DFT results

At the PBEsol level, the band of the rock of CH3 bonded to Si (the highest in wavenumber of 3 such; 2 modes per cell) at the reacting site after the step N-H* + SiMe2(NMe2)2 → N-SiMe2(NMe2)* + HNMe2 on β-Si3N4(0001) with 6.0 NH2 and 6.0 NH per nm² (1.5 nm² cell) (remark: not checked against measurements; the product may have lower forms; rough, from few k-points) shows an in-plane IR intensity per cell (x + y) of 280 km/mol.

According to r2SCAN-D4//ωB97X-D3(BJ), the gas-phase dissociative ionization e⁻ + GeMe3(dmae) → GeMe2(dmae)⁺ + CH3 + 2 e⁻ (dmae: 2-dimethylaminoethoxo) (remark: not checked against measurements) has a thermodynamic threshold energy at 0 K of 7.59 eV.

At the HSE06 level, a Si vacancy near the pseudomorphic Si$_{0.5}$Ge$_{0.5}$/Si(001) interface (4.9 Å into the Si0.5Ge0.5 from interface 1, at a site bonded to 2 Ge + 2 Si, Fermi level at the VBM of Si0.5Ge0.5, against Si) (remark: one site in one model; not checked against measurements) shows a defect formation energy in charge state 0 of 3.01 eV, a defect formation energy in charge state -1 of 3.37 eV and a defect formation energy in charge state -2 of 3.97 eV.

According to rev-vdW-DF2//r2SCAN+rVV10, the reaction SiH3CH3(g) → SiH2CH3* + H* (dissociative adsorption) at the two atoms of one dimer (bare Ge and bare Ge) on silicon (001) with a three-layer germanium overlayer and a clean (2×1) surface (surface supercell of 2.36 nm²) (remark: r2SCAN+rVV10 missed its lab check on barriers) has an activation barrier relative to the adsorbed state of 0.68 eV, a relative energy of the transition state (zero = separated reactants) of 0.31 eV, a reverse barrier height E$_b$,rev of 1.53 eV and an effective energy barrier (largest climb from any state to any later state on the path) of 0.68 eV.

According to rev-vdW-DF2//r2SCAN+rVV10, tetrakis(dimethylamido)hafnium adsorbed on a full inhibitor layer of acetic acid (bound by AcOH → C2H3O2* + ½ H2; 6.7 per nm²) on clean Cu(111) (supercell area of 1.48 nm²) (remark: not checked against measurements) has an E$_{ads}$ of the molecule (negative = bound) of -0.46 eV.

According to RPBE//rev-vdW-DF2, MoH((CH3)3CN)2Cl adsorbed on Mo(110) (remark: the same calculation in rev-vdW-DF2 missed its lab check; a ligand is bound by another atom than usual) has a formation energy with Mo(s), CH$_4$(g), NH$_3$(g), HCl(g) and H$_2$(g) as reference species of 5.36 eV.

At the PBE0-D3(BJ)//ωB97X-D3(BJ) level, gaseous IrMeCl (name: chloro(methyl)iridium) (remark: not checked against measurements; a ground state's spin is unsure; not a one-electron transition, so may not be a spectrum's first strong band) shows a vertical ionization energy of 8.66 eV.

According to ωB97M(2) with measured sublimation enthalpies, the reaction Ru(dmbd)(CO)3(g) + 10 N2O(g) → Ru(s) + 4 CO2(g) + 5 CO(g) + 5 H2(g) + 10 N2(g) (dmbd: 2,3-dimethylbutadiene) (remark: the same calculation in ωB97M-V missed its lab check) has a reaction enthalpy at 298 K of -25.21 eV.